{"formula": "C12H18Au2CuN6", "sg": "P21", "xc": "r2SCAN+rVV10", "shear modulus [GPa]": 5.4, "Young's modulus [GPa]": 14.1, "Poisson ratio": 0.31, "density [g/cm³]": 2.88, "hydrostatic bulk modulus [GPa]": 10.8, "universal anisotropy index": 3.1}